At the optB86b-vdW level, K4Pb2BiSb3 (Cm) (remark: doubtful: it includes the strain energy of another functional's geometry) shows an energy relative to the composition-weighted average of K<sub>2</sub>PbSb<sub>2</sub> and K<sub>2</sub>PbBi<sub>2</sub> in their Ibam forms of 0.471 meV/atom. According to HSE06, K4Pb2Bi3Sb (Cm) has an energy relative to the composition-weighted average of K<sub>2</sub>PbSb<sub>2</sub> and K<sub>2</sub>PbBi<sub>2</sub> in their Ibam forms of 0.613 meV/atom.